DFT results

r2SCAN meta-GGA predicts that a Ta_Y center in YNiGe (Pnma, orthorhombic) (site fraction 1/8) has a cell parameter a of 6.866 Å, a b of 4.186 Å, a c-axis lattice parameter of 7.161 Å, an average distance from the dopant site to its 16 nearest neighbors of 3.071 Å and a volumetric strain based on volume per atom of -2.715 %.
r2SCAN meta-GGA gives CaPdPtGe2 (I-4m2) a density of states N(E) averaged over approximately EF ± 0.4 eV of 0.475 states/eV per atom.